Computed values

Within HSE, tetragonal Tl₂BeSnTe₄ (No. 121) is found to have a calculated lowest direct bandgap of 1.05 eV and a theoretical density of 6.87 g/cm^3.

monoclinic MgCdSi₂P₄ (No. 7) (gap: HSE06, wavelength: 589, thickness: 500) was studied in r2SCAN with independent particles and HSE06's gap, where its ion-clamped dielectric constant within the independent-particle approximation (IPA) equals 8.30.

Within r2SCAN+U, orthorhombic Mn₂ClF₃ (No. 44) is found to have a theoretical density of 3.59 g/cm^3 and an E_compound − E_competing phases of 100 meV atom⁻¹.

monoclinic Ba₂LaRuO₆ (No. 12) was studied in a test of r2SCAN's magnetic order (no splitting calculated), where its mean AM spin splitting at the HSE06 level equals 0.000 eV.